Simulation summary

When Hg3Te2Se in P42/mmc is calculated with r2SCAN+rVV10, the theoretical density is 6.31 g/cm3, the ΔE vs. competing phases is 156 meV/atom, the cohesive energy is 1.69 eV per atom and the N(EF) is 0.01 per eV per atom.
When hexagonal Sc₂NF in P6₃/mmc is calculated with r2SCAN meta-GGA, the theoretical density is 4.09 g/cm3, the ΔE vs. competing phases is 244 meV/atom, the cohesive energy is 5.71 eV per atom and the N(EF) is 0.20 per eV per atom.
When rhombohedral KCuIn₂S₄ in R3m is calculated with r2SCAN+rVV10, the theoretical density is 4.48 g/cm3, the ΔE vs. competing phases is 59 meV/atom and the cohesive energy is 3.67 eV per atom.
We ran r2SCAN meta-GGA on tetragonal Fe₅ZnB₂ in I4/mcm and found that its theoretical density is 7.49 g/cm3, its ΔE vs. competing phases is 103 meV/atom, its cohesive energy is 4.73 eV per atom and its N(EF) is 0.42 per eV per atom.
When triclinic Cs₂NiTe₂S in P1 is calculated with r2SCAN+rVV10, the theoretical density is 4.96 g/cm3, the ΔE vs. competing phases is 91 meV/atom and the cohesive energy is 3.26 eV per atom.
We ran r2SCAN+rVV10 on triclinic Na₂ZrGe₂O₇ in P1̄ and found that its theoretical density is 4.11 g/cm3, its ΔE vs. competing phases is 10 meV/atom and its cohesive energy is 5.44 eV per atom.
We ran r2SCAN+rVV10 on orthorhombic Li₂NiTeO₆ in Pnn2 and found that its theoretical density is 5.16 g/cm3, its ΔE vs. competing phases is 14 meV/atom and its cohesive energy is 4.26 eV per atom.
When tetragonal Rh₅Cu in P4/mmm is calculated with r2SCAN meta-GGA, the theoretical density is 11.93 g/cm3, the ΔE vs. competing phases is 35 meV/atom, the cohesive energy is 5.13 eV per atom and the N(EF) is 1.26 per eV per atom.
When orthorhombic Y₂Sc₂O₄(OH)₂Se in Cmmm is calculated with vdW-DF-cx, the theoretical density is 3.97 g/cm3 and the ΔE vs. competing phases is 129 meV/atom.
When trigonal CeThO₄ in P3̄m1 is calculated with r2SCAN+rVV10, the theoretical density is 8.69 g/cm3 and the cohesive energy is 7.63 eV per atom.
When Ta2W2Co2PbSn in Pmm2 is calculated with r2SCAN meta-GGA, the theoretical density is 13.85 g/cm3, the ΔE vs. competing phases is 340 meV/atom, the cohesive energy is 5.73 eV per atom and the N(EF) is 0.40 per eV per atom.
We ran r2SCAN+rVV10 on cubic Rb₅Ga₁₂Ge₁₄As₈ in F4̄3m and found that its theoretical density is 5.04 g/cm3, its ΔE vs. competing phases is 62 meV/atom, its cohesive energy is 3.35 eV per atom and its N(EF) is 0.06 per eV per atom.
When Ca2Cu6Pt7AuO24 in P-1 is calculated with r2SCAN+U, the theoretical density is 9.43 g/cm3 and the ΔE vs. competing phases is 60 meV/atom.
When cubic OsIr₃ in Pm3̄m is calculated with r2SCAN+rVV10, the theoretical density is 22.69 g/cm3, the cohesive energy is 7.82 eV per atom and the N(EF) is 0.787 per eV per atom.
When rhombohedral HfNbMoN₃ in R3 is calculated with r2SCAN meta-GGA, the theoretical density is 10.42 g/cm3, the ΔE vs. competing phases is 56 meV/atom, the cohesive energy is 6.71 eV per atom and the N(EF) is 0.02 per eV per atom.
We ran r2SCAN meta-GGA on DyIn3O6 in Pcca and found that its theoretical density is 7.38 g/cm3 and its ΔE vs. competing phases is 25 meV/atom.
When monoclinic RuAsP in P2₁/c is calculated with r2SCAN meta-GGA, the theoretical density is 7.31 g/cm3, the ΔE vs. competing phases is 11 meV/atom and the cohesive energy is 4.74 eV per atom. When RuAsP (loellingite, Pnnm) is measured, the density is 7.41 g/cm³ (298 K).
When triclinic copper(II) selenate in P1̄ is calculated with r2SCAN+U+rVV10, the theoretical density is 4.88 g/cm3 and the ΔE vs. competing phases is 26 meV/atom.
When cubic LiMo₂Ga₃ in P4₁32 is calculated with r2SCAN meta-GGA, the theoretical density is 8.22 g/cm3, the ΔE vs. competing phases is 182 meV/atom, the cohesive energy is 3.63 eV per atom and the N(EF) is 0.51 per eV per atom.
We ran r2SCAN meta-GGA on AlB2-type ZrB2 in P6/mmm and found that its theoretical density is 6.07 g/cm3, its cohesive energy is 7.09 eV per atom and its N(EF) is 0.092 per eV per atom. Experiment gives it a density of 6.09 g/cm³ (AlB2 type, X-ray density) and a cohesive energy of 484.15 kcal/mol (derived from formation enthalpy at 298 K).
We ran DFT-LDA on cubic YPd₆Sn in Fm3̄m and found that its theoretical density is 11.19 g/cm3 and its N(EF) is 0.26 per eV per atom.
We ran r2SCAN+rVV10 on La4AsP3 in Pm-3m and found that its theoretical density is 5.34 g/cm3, its ΔE vs. competing phases is 5 meV/atom, its cohesive energy is 5.64 eV per atom and its N(EF) is 0.01 per eV per atom.
We ran r2SCAN meta-GGA on Ta9C2N7 in R-3m and found that its theoretical density is 14.90 g/cm3, its ΔE vs. competing phases is 44 meV/atom, its cohesive energy is 7.85 eV per atom and its N(EF) is 0.07 per eV per atom.
We ran r2SCAN+U+rVV10 on trigonal MnCrHfO₇ in P3̄1c and found that its theoretical density is 5.40 g/cm3 and its ΔE vs. competing phases is 48 meV/atom.
When tetragonal In₃Al₃SiS₈ in P4₂22 is calculated with r2SCAN+rVV10, the theoretical density is 3.34 g/cm3, the ΔE vs. competing phases is 23 meV/atom and the cohesive energy is 4.18 eV per atom.
We ran r2SCAN+rVV10 on tetragonal BaLa₄As₂Se₂S in I4/mmm and found that its theoretical density is 5.85 g/cm3, its ΔE vs. competing phases is 51 meV/atom, its cohesive energy is 5.52 eV per atom and its N(EF) is 0.35 per eV per atom.
When cubic LiHfNiAl in F4̄3m is calculated with r2SCAN meta-GGA, the theoretical density is 8.01 g/cm3 and the cohesive energy is 4.55 eV per atom.
We ran r2SCAN meta-GGA on rhombohedral Ca₂Zr₃O₈ in R3̄m and found that its theoretical density is 4.27 g/cm3, its ΔE vs. competing phases is 73 meV/atom and its cohesive energy is 6.94 eV per atom.
When Ti2Au2C in R-3m is calculated with r2SCAN meta-GGA, the theoretical density is 11.32 g/cm3, the ΔE vs. competing phases is 33 meV/atom, the cohesive energy is 5.42 eV per atom and the N(EF) is 0.50 per eV per atom.
When hexagonal Mg₂IrCu₃ in P6₃/mmc is calculated with r2SCAN meta-GGA, the theoretical density is 8.25 g/cm3, the cohesive energy is 3.88 eV per atom and the N(EF) is 0.36 per eV per atom.
When triclinic TiZnAl₅As₇ in P1 is calculated with r2SCAN+rVV10, the theoretical density is 4.01 g/cm3, the ΔE vs. competing phases is 99 meV/atom and the cohesive energy is 3.86 eV per atom.
We ran r2SCAN+D4 on monoclinic Hg₂OCl₂ in P2₁/c and found that its theoretical density is 7.28 g/cm3 and its ΔE vs. competing phases is 41 meV/atom.